First-principles data

crystal & space group & case & functional & remark & result & experimental value \\
\hline
BeMnSSe & Pmm2 & - & SevenNet-l3i5 (machine-learned potential) & not the ground state; without LO-TO splitting & top zone-centre optical mode 516 cm-1 & - \\
zinc-blende aluminum monophosphide & F-43m & - & HSE06 & - & theoretical smallest direct gap 4.393 eV & smallest direct gap 3.6 eV (298 K) \\
C14 Laves phase Fe2Nb & - & -4.5% (0001) biaxial strain, out-of-plane dimension fixed & LDA & - & magnetic moment 0.13 Bohr magnetons per atom & - \\
lithium metavanadate (LiVO3) & R-3 & - & PBEsol & - & ρ 3.659 g/cc; mean nearest-neighbour distance 1.792 Å; a-axis lattice constant 4.884 Å; c-axis lattice parameter 13.96 Å; V-site bond length averaged over the 6 nearest neighbours 1.903 Å & LiVO3 (monoclinic, C2/c): density 3.0005 g/cm³ \\
CuMn2Zn & P4/mmm & - & PBEsol & - & ρ 7.892 g/cc; mean nearest-neighbour distance 2.522 Å; a-axis lattice constant 2.967 Å; c-axis lattice parameter 5.707 Å; Cu-site bond length averaged over the 14 nearest neighbours 2.687 Å & - \\
1:2 ordered perovskite barium magnesium niobium oxide & - & ε_[0001] = -3.6%, uniaxial & LDA & - & conduction-band effective mass 0.67 m_0 & - \\
Mg3ZnO4 & C2/c & - & PBEsol & - & enthalpy of formation -2.47 eV per atom & - \\
LaNbO8TaTi & P2 & - & r2SCAN & - & maximum spin magnetic moment on a single atom 0.831 μ_B & - \\
Pb2Pt2Y & I4/mmm & - & AM05 & - & theoretical electronic band gap 0.00 eV & - \\
PtNi2 & I4/mmm & on the lattice of PtCu2 & PBE & - & mean nearest-neighbour distance 2.541 Å; Ni-site bond length averaged over the 12 nearest neighbours 2.651 Å & - \\
zinc-blende cadmium monosulfide & - & - & r2SCAN & - & theoretical electronic band gap 1.54 eV & band gap 2.4 eV (sphalerite) \\
hcp iridium & - & +1% biaxial strain parallel to (0001) & GFN1-xTB (tight binding) & without LO-TO splitting & top zone-centre optical mode 107 cm-1 & - \\
AsCMn3 & Pm-3m & - & LDA & not the ground state; doubtful: it includes the strain energy of another functional's geometry & enthalpy of formation 0.03 eV per atom & - \\
GaInO6Y2 & P-6m2 & -1% biaxial strain parallel to (0001) & PBEsol & - & hole effective mass (harmonic mean over directions) 1.201 m_0; strain energy 2.045 meV per atom; mean in-plane stress σ∥ (positive = tensile) -2.374 GPa & - \\
Au2BiO4Sc & P-3m1 & - & MACE-MPA-0 (machine-learned potential) & - & softest optical mode frequency at q = 0 (negative if unstable) 34.69 cm-1 & - \\
CoCuNi & P3m1 & +0.75% biaxial strain parallel to (10-10) & EAM (force field) & - & strain energy 1.008 meV per atom; mean in-plane stress σ∥ (positive = tensile) 1.893 GPa & - \\
BInNSb & Cm & at 1.5 GPa & r2SCAN+rVV10 & - & electronic density of states near the Fermi level (within about 0.2 eV) 0.294 states/eV per atom; ⟨vF⟩ 7.468 10⁵ m/s & - \\
SSeTi & P-3m1 & - & GFN1-xTB (tight binding) & doubtful: it relaxed to a cell whose proportions differ from the given one's by over 8% & mean atomic volume 18.2 Å³/atom & - \\
Fe4MnV & P-6m2 & - & WC & doubtful & magnetic moment 1.16 Bohr magnetons per atom & - \\
Cd5CuO6 & P31m & - & PBEsol+D3(BJ) & doubtful: it includes the strain energy of another functional's geometry & enthalpy of formation -0.84 eV per atom & - \\
CGePbSn & P3m1 & - & rev-vdW-DF2 & - & enthalpy of formation 0.74 eV per atom & - \\
Al4SSe3 & P3m1 & +1.5% biaxial strain parallel to (0001) & PBE+D3(BJ) & - & mean atomic volume 24.2 Å³/atom & - \\
SSe3V2 & P3m1 & constrained to the W2SSe3 lattice & PBE+D3(BJ) & - & mean nearest-neighbour distance 2.437 Å; V-site bond length averaged over the 6 nearest neighbours 2.452 Å & - \\
Hf2MoO8Ti & Cm & - & CHGNet 0.3.0 (machine-learned potential) & - & softest optical mode frequency at q = 0 (negative if unstable) -47.77 cm-1 & - \\